Simulation summary

compound; system; method; remark; Al 2p3/2 binding energy (referenced to the vacuum level of the adsorbate-free surface, calibrated to one measured line) [eV]
pristine (0001) facet of α-phase Al2O3; "surface Al atom (bonded to 3 O, and to N of the adsorbate; 0.4 Å above the adsorbate-free surface's top heavy atom) beside intact adsorbed benzotriazole, adsorbed at a surface density of 0.73 × 10¹⁴ per cm²"; PBEsol ΔSCF on r2SCAN+rVV10 geometries; "its lab check passed, but had no case like this; its calibration, in a metal, may not carry over"; 78.21